According to WC, In6ScCa (No. 123) has a calculated E_gap of 0.00 eV. At the DFT (LDA) level, Zr2MoGe6 (C222) shows a formation energy per atom of -0.49 eV atom⁻¹. At the vdW-DF3-opt1 level, SrCl2 (No. 164) shows a formation energy per atom of -2.66 eV atom⁻¹. When SrCl2 (alpha, Fm-3m) is measured, the formation enthalpy is -828.85 kJ/mol (single crystal, 298.15 K, solution calorimetry). At the DFT-r2SCAN level, Ti2V2O7 (No. 12) shows a formation energy per atom of -2.96 eV atom⁻¹. According to DFT-PBEsol, ordered MgHfPt2Sb0.5As1.5 (No. 5) has a V/N of 19.4 Å³ per atom. At the DFT-r2SCAN level, Al2ScLaO6 (No. 123) (at 6 gigapascals) shows a V/N of 9.9 Å³ per atom. At the AM05 level, D022 Pt3V shows a density of states within about 0.2 eV of the Fermi energy of 0.958 states/eV per atom, a ⟨vF⟩ of 3.009 10⁵ m/s, a spin polarization around the Fermi energy of 26.66 % and a maximum local spin moment of 0.531 μB. Experiment gives Pt3V (phase not stated) an ordered moment of 1 μB (for V, 1.7 K, atomically ordered). According to MACE-MPA-0 (machine-learned potential), IrY5LaSe2 (No. 38) has a Hill-averaged shear modulus GH of 25.25 GPa, an E_Hill of 66.54 GPa, a Voigt-Reuss-Hill Poisson ratio ν_VRH of 0.318, a speed of sound (longitudinal, polycrystalline) of 3.748 km s⁻¹, a polycrystalline transverse sound velocity of 1.937 km s⁻¹ and a ΘD (elastic) of 219.1 K. According to DFT-r2SCAN, Ru2GdGeC (No. 63) has a magnetization M of 1.42 μB/atom. At the OFR2 level, Cu4CaAs2 (No. 136) shows a density of states within about 0.4 eV of the Fermi energy of 0.228 states/eV per atom. According to GAM, Nb2SnReSe8 (Cm) (+2.25% uniaxial strain along [010], other dimensions held) has a calculated E_gap of 0.00 eV. At the rev-vdW-DF2 level, HgSbAs (No. 160) shows a density of states within about 0.2 eV of the Fermi energy of 0.231 states/eV per atom and a ⟨vF⟩ of 6.345 10⁵ m/s.